{"compound": "MgZnGeO4", "space_group": "Imma", "method": "HSE", "assured density-of-states mass of the electrons in HSE06 [mₑ]": 0.30, "least vertical distance from the electrons' band to the next, near its edge, in HSE06, up to 5 eV [eV]": 1.78}
{"compound": "epsilon-Zn(OH)2", "method": "HSE", "assured density-of-states mass of the electrons in HSE06 [mₑ]": 0.45, "least vertical distance from the electrons' band to the next, near its edge, in HSE06, up to 5 eV [eV]": 2.39}
{"compound": "MgGa2O4", "space_group": "P213", "method": "HSE", "assured density-of-states mass of the electrons in HSE06 [mₑ]": 0.30, "least vertical distance from the electrons' band to the next, near its edge, in HSE06, up to 5 eV [eV]": 2.85}
{"compound": "BiHgSbS4", "space_group": "C2/m", "method": "HSE", "assured density-of-states mass of the electrons in HSE06 [mₑ]": 0.42, "least vertical distance from the electrons' band to the next, near its edge, in HSE06, up to 5 eV [eV]": 0.55, "mean electron mass within the layers in HSE06 [mₑ]": 0.43}